Computed values

Formula, Space group, Functional, Result
Ba₂CoRuO₆, C2/m, r²SCAN+U, dE_g/dP 3.5 meV/GPa; calculated band gap volume deformation potential -0.43 eV; calculated volume deformation potential of the minimum direct band gap -0.47 eV; logarithmic derivative of the magnetic moment with respect to volume 0.26; incompressibility K 122 GPa
spinel cadmium chromite, -, r²SCAN+U, dE_g/dP 8.4 meV/GPa; calculated band gap volume deformation potential -1.56 eV; calculated volume deformation potential of the minimum direct band gap -1.35 eV; logarithmic derivative of the magnetic moment with respect to volume 0.20; incompressibility K 186 GPa
C₇H₁₀Al₃FNO₁₂P₃, P1̄, r²SCAN+rVV10, dE_g/dP 72.8 meV/GPa; calculated band gap volume deformation potential -3.59 eV; calculated volume deformation potential of the minimum direct band gap -3.42 eV; incompressibility K 49.3 GPa
Co₃(SeO₃)₃·H₂O, P1̄, r²SCAN+U, dE_g/dP -40.8 meV/GPa; calculated band gap volume deformation potential 1.56 eV; calculated volume deformation potential of the minimum direct band gap 1.31 eV; logarithmic derivative of the magnetic moment with respect to volume 0.02; incompressibility K 38.3 GPa
Sr₃In₂P₄, Pnnm, r²SCAN+rVV10, dE_g/dP 30.7 meV/GPa; calculated band gap volume deformation potential -1.41 eV; calculated volume deformation potential of the minimum direct band gap -1.41 eV; incompressibility K 46.1 GPa
PdCrO₄, Cmmm, DFT (r2SCAN), dE_g/dP 9.4 meV/GPa; calculated band gap volume deformation potential -2.32 eV; calculated volume deformation potential of the minimum direct band gap -1.35 eV; logarithmic derivative of the magnetic moment with respect to volume 0.65; incompressibility K 248 GPa
C14H24FeKN8, I4/m, r²SCAN+rVV10, dE_g/dP -13.7 meV/GPa; calculated band gap volume deformation potential 0.27 eV; calculated volume deformation potential of the minimum direct band gap 0.28 eV; incompressibility K 19.8 GPa
Na₂NiGaF₇, Imma, r²SCAN+U, dE_g/dP 17.9 meV/GPa; calculated band gap volume deformation potential -1.24 eV; calculated volume deformation potential of the minimum direct band gap -1.24 eV; logarithmic derivative of the magnetic moment with respect to volume -0.02; incompressibility K 69.2 GPa
NiFeGaO₄, P4₁22, r²SCAN+U, dE_g/dP -2.8 meV/GPa; calculated band gap volume deformation potential 0.57 eV; calculated volume deformation potential of the minimum direct band gap 0.57 eV; logarithmic derivative of the magnetic moment with respect to volume 0.04; incompressibility K 206 GPa
Fe₂ScTiO₆, R3, r²SCAN+U, dE_g/dP -9.7 meV/GPa; calculated band gap volume deformation potential 1.92 eV; calculated volume deformation potential of the minimum direct band gap 1.11 eV; logarithmic derivative of the magnetic moment with respect to volume 0.13; incompressibility K 197 GPa
Sr₂CaS₃, Immm, r²SCAN+rVV10, dE_g/dP -37.7 meV/GPa; calculated band gap volume deformation potential 2.14 eV; calculated volume deformation potential of the minimum direct band gap 1.65 eV; incompressibility K 56.8 GPa
In₂SiSe₃, P1̄, r²SCAN+rVV10, dE_g/dP -160 meV/GPa; calculated band gap volume deformation potential 2.97 eV; calculated volume deformation potential of the minimum direct band gap 2.91 eV; incompressibility K 18.6 GPa